First-principles data

Formula & Space group & Case & Theory & Defect formation energy [eV] \\
\hline
Zr4Ti3N7 & P-1 & Zr(Ti)[0] (site 1 of 2), vs. pure elements, 28 atoms/cell & PBEsol & 0.01 \\
Al4PAs3 & Pmn2_1 & P(Al)[0] (site 2 of 4), vs. pure elements, 32 atoms/cell & PET-OMat-S (machine-learned potential) & 2.53 \\